Computed values

- CuSbTe (001) surface [Pnma, orthorhombic], 9.0 Å thick: LDA work function 4.87 eV
- hexagonal close-packed tin (11-20) surface, 10.1 Å thick: r2SCAN (remark: doubtful: it includes the strain energy of another functional's geometry) surface energy 0.36 J/m² [experiment: Sn (I41/amd): mean surface energy = 0.68 J/m² (polycrystal)]
- Zr [Fm-3m], neutral Zr interstitial, 27-atom cell: r2SCAN density of states within about 0.4 eV of the Fermi level 1.319 states/eV per atom
- InGa2As3 (100) surface [C2, monoclinic], 18.4 Å thick: PBEsol calculated band gap 0.57 eV
- Y3Sc2InN6 [C2/m, monoclinic], La substitutional on Y (site 1 of 2), 1 in every 9 substituted: PBEsol (remark: doubtful: the cells may differ in a second way, such as a distortion that only some of them made, so their differences needn't come from the stated change) substitution energy 1.71 eV
- Sn4GeS4Se6 [Cm, monoclinic]: HSE06+D3(BJ) calculated smallest direct gap 1.106 eV, hole mass (harmonic mean over directions) 0.480 m_e
- AuCu3 (110) surface [Pmmm, orthorhombic], 6.4 Å thick: PBEsol work function 5.06 eV
- Sn2GeSe3 [P3m1, trigonal], neutral Ge vacancy, supercell of 24 atoms: LDA calculated gap between filled and empty levels 0.000 eV
- In3Sn5 [Pmmm, orthorhombic], neutral Sn vacancy (site 2 of 4), supercell of 32 atoms: r2SCAN density of states within about 0.4 eV of the Fermi level 0.503 states/eV per atom
- PbMn2Br6, Cl substitutional on Br (next to 3 Mn) in a sheet, 1 in every 18 substituted: r2SCAN+rVV10 calculated widest gap near the Fermi level 3.002 eV, calculated gap between filled and empty levels 3.002 eV
- ScCu4In3O8 [P2/m, monoclinic], neutral Cu vacancy (site 2 of 2), 32-atom supercell, elemental reference states: SevenNet-0 (machine-learned potential) defect formation energy 0.95 eV
- TiIr2RhAl4 (11-20) surface [R-3m, rhombohedral], 10.7 Å thick: BEEF-vdW (remark: not the ground state) density of states within about 0.2 eV of the Fermi level 0.573 states/eV per atom, spin polarisation near the Fermi level 15.99 %, largest spin moment on one atom 0.895 μB
- SrPb3S4 [Cmmm, orthorhombic], Sb substitutional on S (next to 5 Pb and 1 Sr), 1 in every 16 substituted: HSE06 (remark: doubtful) net spin moment of the cell 0.500 μB, largest spin moment on one atom 0.199 μB
- TaMoS2Se2 [Pmc21], sheet, 4 layers: r2SCAN+rVV10 density of states within about 0.2 eV of the Fermi level 0.463 states/eV per atom
- alpha-tin monoxide [P4/nmm, tetragonal], Tl substitutional on Sn, x_Tl = 12.5%: r2SCAN+rVV10 density of states within about 0.4 eV of the Fermi level 0.101 states/eV per atom
- Ti2V2C3 (001) surface [C2/m, monoclinic], 9.9 Å thick: r2SCAN (remark: doubtful: it includes the strain energy of another functional's geometry) surface energy 2.42 J/m²